* LiMgIr2 [Fm-3m]: GGA-PBE lowest plasma frequency of any direction 8.09 eV, highest plasma frequency of any direction 8.09 eV, root-mean-square Fermi velocity 5.92 10⁵ m/s, resistivity times mean free path 5.1 10⁻¹⁶ Ω m², resistivity times mean free path, along the best axis 5.1 10⁻¹⁶ Ω m², resistivity times mean free path, along the worst axis 5.1 10⁻¹⁶ Ω m²
* TlCrS2 [No. 160], start: HSE06: DFT (HSE06) band gap of the HSE06 run from which G0W0 starts 0.36 eV
* Li2IrSi3 [No. 194]: r²SCAN formation energy -0.51 eV/atom
* CdGa2Te2Cl4 [No. 10]: r2SCAN+rVV10 formation energy -1.00 eV/atom
* AgScS2 [C2221]: r²SCAN electronic permittivity 8.05
* CaMg5Sb4 [No. 119]: r2SCAN, of the electrons alone birefringence 0.144, refractive index 3.139
* Nb2Sb3S4F [No. 187]: vdW-DF-cx density 5.64 g/cm³, energy above competing phases 85 meV/atom, states at Fermi level 0.20 per eV per atom
* Ti3PtN [I4/mcm]: GGA-PBE lowest plasma frequency of any direction 1.78 eV, highest plasma frequency of any direction 3.29 eV, root-mean-square Fermi velocity 2.41 10⁵ m/s, resistivity times mean free path 23.7 10⁻¹⁶ Ω m², resistivity times mean free path, along the best axis 15.1 10⁻¹⁶ Ω m², resistivity times mean free path, along the worst axis 33.1 10⁻¹⁶ Ω m²
* Pt2CuAg [R-3m]: GGA-PBEsol volume 14.5 Å³/atom
* BaTeS3 [R3m]: r²SCAN formation energy -0.85 eV/atom
* cubic Ba2BiSbO6: r²SCAN electron effective mass 0.34 m_e
* SnI2 [No. 62]: r2SCAN+rVV10 formation energy -0.51 eV/atom [experiment: SnI2 (C2/m): formation enthalpy = -34 kcal/mol]